Simulation summary

Calculations on a C atom (bonded to H, 2 C and La; one of 12 alike) of intact adsorbed La(iPrCp)3 on α-cristobalite SiO$_2$(101) slab with single (Q3) silanols at a coverage of 4.9 nm⁻² (0.61 nm⁻² coverage) with r²SCAN on r²SCAN+rVV10 geometries yield a Bader charge of C (ground state) of -0.25 e and a range of the initial-state C 1s shifts over the like atoms (highest less lowest) of 0.19 eV.

With r²SCAN on r²SCAN+rVV10 geometries, we obtain for a C atom (in CH3; bonded to 3 H, and to Zn of the surface) of reacted InMe3 (split into C2H6In (on F and O) and CH3 (on Zn)) on fluorinated wurtzite ZnO(10-10), with 11.9 F per nm² (coverage 0.75 per nm²) (remark: the surface is metastable, as it has a lower form; other products may be lower) a Bader charge of C (ground state) of -0.37 e, a Bader charge of C (with the core hole, counting its charge) of -1.22 e and an adsorbate's gain of Bader electrons with the core hole (which overstates the charge transfer) of 0.44.

With r²SCAN on r²SCAN+rVV10 geometries, we obtain for a C atom (in C2H5Zn; bonded to 2 H, C and Zn) of the adsorbed product of the step O-H* + ZnEt2 → O-ZnEt* + C2H6 on HfO$_2$(001) (monoclinic, hydroxylated, bridging OH at 7.6 nm⁻²) (0.95 nm⁻² coverage) (remark: the product may have lower forms) a Bader charge of C (ground state) of -0.28 e, a Bader charge of C (with the core hole, counting its charge) of -1.14 e and an adsorbate's gain of Bader electrons with the core hole (which overstates the charge transfer) of 0.17.

Calculations on an extra C atom in amorphous Ru37Ta37N26 (in one cell, at the most stable site, with nearby atoms Ru 2.04, Ta 2.15, Ru 2.17, Ta 2.18, Ta 2.20, Ta 2.29 Å away) with DFT-r2SCAN (remark: a learned potential made the glass) yield a Bader charge of C of -1.49 e, a rough partial volume of C of 4.4 Å³ and a largest displacement of a host atom (one of Ta) of 0.16 Å.

Calculations on a C atom (bonded to 3 H and C; one of 4 alike) of intact adsorbed Zr(NEtMe)4 on bare Ru(0001) (coverage 0.63 per nm²) with r²SCAN on r²SCAN+rVV10 geometries yield a Bader charge of C (ground state) of -0.04 e, a Bader charge of C (with the core hole, counting its charge) of -1.13 e, an adsorbate's gain of Bader electrons with the core hole (which overstates the charge transfer) of 0.53 and a range of the initial-state C 1s shifts over the like atoms (highest less lowest) of 0.21 eV.

Calculations on a C atom (in C2H6In; bonded to 3 H and In; one of 2 alike) of the adsorbed product of the step InMe3 → InMe2* + Me* on Mo(110), with half a layer of O in threefold hollows (2×1) (coverage 0.89 per nm²) with r²SCAN on r²SCAN+rVV10 geometries (remark: the product may have lower forms) yield a Bader charge of C (ground state) of -0.40 e, a Bader charge of C (with the core hole, counting its charge) of -1.23 e and an adsorbate's gain of Bader electrons with the core hole (which overstates the charge transfer) of 0.35.

Calculations on a C atom (bonded to H and 2 C; one of 4 alike) of intact adsorbed MgCp2 on bare, unpassivated ($\bar{1}$11) surface of the monoclinic polymorph of ZrO$_2$ (0.75 nm⁻² coverage) with r²SCAN on r²SCAN+rVV10 geometries (remark: partly dissociated, with a bond stretched by over 18%) yield a Bader charge of C (ground state) of -0.16 e, a Bader charge of C (with the core hole, counting its charge) of -1.24 e, an adsorbate's gain of Bader electrons with the core hole (which overstates the charge transfer) of 0.18 and a range of the initial-state C 1s shifts over the like atoms (highest less lowest) of 0.09 eV.

With r²SCAN on r²SCAN+rVV10 geometries, we obtain for a C atom (in a molecule with no bond to the surface; bonded to 3 H and C; one of 2 alike) of intact adsorbed Ru(EtCp)2 on bare MgO(100) (coverage 0.71 per nm²) a Bader charge of C (ground state) of 0.03 e, a Bader charge of C (with the core hole, counting its charge) of -1.10 e and an adsorbate's gain of Bader electrons with the core hole (which overstates the charge transfer) of 0.08.